We ran HSE12s on Pd2V2C [No. 166] and found that its electronic DOS in a window of about ±0.2 eV centered on the Fermi energy is 0.696 states/eV per atom.
When Ga3NPSb [No. 8] is calculated with GGA-PBEsol, the electronic DOS in a window of about ±0.2 eV centered on the Fermi energy is 0.138 states/eV per atom, the Hill shear modulus is 44.44 GPa, the modulus of elasticity (Hill average) is 113.5 GPa, the VRH Poisson's ratio is 0.277, the Vickers hardness HV from an empirical formula is 6.710 GPa and the longitudinal acoustic velocity (polycrystalline average) is 5.120 km/s.
We ran GGA-PBEsol on BiSnCuCo [No. 156] and found that its electronic DOS in a window of about ±0.2 eV centered on the Fermi energy is 0.625 states/eV per atom, its average vF is 4.929 10⁵ m/s, its Hill shear modulus is 45.60 GPa, its modulus of elasticity (Hill average) is 119.2 GPa, its single-crystal elastic constant C11 is 154.9 GPa and its single-crystal elastic constant C12 is 79.67 GPa.
When AlPd2LaMg [No. 129] is calculated with DFT-LDA, the electronic DOS in a window of about ±0.2 eV centered on the Fermi energy is 0.623 states/eV per atom.
When the (11-20) surface of IrCo2Ni [P-6m2] (6.5 Å film) is calculated with GGA-PBEsol, the electronic DOS in a window of about ±0.2 eV centered on the Fermi energy is 1.540 states/eV per atom, the spin polarization near the Fermi level is -40.71 % and the maximum atom-resolved spin moment is 1.917 μB.
We ran GGA-PBEsol on In2Ti6N(10-10) surface [No. 164] (15.3 Å film) and found that its electronic DOS in a window of about ±0.2 eV centered on the Fermi energy is 1.354 states/eV per atom.
When NiCoFe3Mn(110) surface [No. 99] (3.5 Å film) is calculated with GGA-PBEsol (remark: doubtful: the run may have ended in a false, metastable or unconverged electronic or spin state), the electronic DOS in a window of about ±0.2 eV centered on the Fermi energy is 1.158 states/eV per atom and the spin polarization near the Fermi level is -55.10 %.
When Ni5Fe2(100) surface [No. 12] (10.0 Å film) is calculated with GGA-PBEsol, the electronic DOS in a window of about ±0.2 eV centered on the Fermi energy is 1.129 states/eV per atom, the spin polarization near the Fermi level is -67.92 % and the maximum atom-resolved spin moment is 2.736 μB.
We ran HSE on VHf4C5 [No. 139] and found that its electronic DOS in a window of about ±0.2 eV centered on the Fermi energy is 0.207 states/eV per atom.
We ran PBEsol+SOC on the (001) surface of LiUN2 [I41/amd] (11.0 Å film) and found that its electronic DOS in a window of about ±0.2 eV centered on the Fermi energy is 0.945 states/eV per atom, its maximum atom-resolved spin moment is 0.893 μB and its maximum magnitude of the site-projected orbital moment is 1.701 μB.
We ran HSE on Heusler InAg2Y(110) surface (4.9 Å film) and found that its electronic DOS in a window of about ±0.2 eV centered on the Fermi energy is 0.378 states/eV per atom.
When IrCrVSi(110) surface [No. 216] (8.2 Å film) is calculated with v2-sregTM (remark: doubtful), the electronic DOS in a window of about ±0.2 eV centered on the Fermi energy is 0.667 states/eV per atom, the spin polarization near the Fermi level is -42.80 % and the maximum atom-resolved spin moment is 2.460 μB.
We ran HSE on CoGe(001) surface [No. 62] (6.0 Å film) and found that its electronic DOS in a window of about ±0.2 eV centered on the Fermi energy is 0.315 states/eV per atom.
We ran GGA-PBEsol on a (110) slab of MoNb4Ta4 (about 14 Å thick (on the ordered crystal's own axes)) and found that its electronic DOS in a window of about ±0.2 eV centered on the Fermi energy is 1.212 states/eV per atom.
We ran r²SCAN on Cu2Pt2Co(11-20) surface [No. 160] (8.0 Å film) and found that its electronic DOS in a window of about ±0.2 eV centered on the Fermi energy is 0.642 states/eV per atom, its spin polarization near the Fermi level is -45.03 % and its maximum atom-resolved spin moment is 2.173 μB.
When Al4CuNi2(10-11) surface [No. 166] (10.4 Å film) is calculated with HSE, the electronic DOS in a window of about ±0.2 eV centered on the Fermi energy is 0.345 states/eV per atom.